## SiOCH model surface of methylated a-SiO2 (2.8 Si-CH3/nm², 1.4 OH/nm²), reaction O-H* + NiCp2 → O-Ni(C5H5)* + CpH (NiCp2 = bis(cyclopentadienyl)nickel), 1.45 nm² cell
HSE06-D3(BJ)//r2SCAN+rVV10 results
remark: not checked against measurements; one patch of a glass that a learned potential made; the slab may have a lower form
ΔEr for forming the adsorbed products from the non-interacting reactants: -0.30 eV
energy of the separated products relative to the separated reactants: 0.28 eV
energy of the separated products relative to the separated reactants, with surface annealing: 0.14 eV
ΔE_des (gaseous product): 0.58 eV

## clean W(110), reaction Hf(NO3)4 → HfN4O12* (with its ring open) at a full inhibitor layer of butanethiol (bound by BuSH → C4H9S* + ½ H2; 6.1 per nm²), 1.48 nm² cell
rev-vdW-DF2//r2SCAN+rVV10 results
remark: not checked against measurements; other bonds change too; the inhibitors move aside, over an unknown barrier
ΔEr for forming the adsorbed products from the non-interacting reactants: -4.98 eV

## clean Mo(110), reaction AlCl3 → AlCl2* + Cl* at a full inhibitor layer of (dimethylamino)trimethylsilane (bound by SiMe3(NMe2) → SiC5H14N* + ½ H2; 2.0 per nm²), 1.54 nm² cell
rev-vdW-DF2//r2SCAN+rVV10 results
remark: not checked against measurements; other bonds change too; the inhibitors move aside, over an unknown barrier
ΔEr for forming the adsorbed products from the non-interacting reactants: -2.80 eV

## clean Ru(0001), reaction Ir(MeCp)(chd) → C12H14Ir* + H* (by C-H scission; Ir(MeCp)(chd) = (1,3-cyclohexadiene)(methylcyclopentadienyl)iridium), 1.01 nm² cell
rev-vdW-DF2//r2SCAN+rVV10 results
remark: not checked against measurements
reaction energy with the products still adsorbed and the surface annealed, referenced to the separated reactants: -3.39 eV